According to GGA-PBEsol, SiGe (space group R-3m, no. 166) (ε_biax = -1.5% in the (0001) plane) has a cell volume per atom of 20.8 Å³ per atom.

At the GGA-PBEsol level, Lu2Pd2PBiO2 (space group P4mm, no. 99) shows a frequency of the lowest Γ-point optical mode (negative values denote imaginary frequencies) of 38.34 cm-1.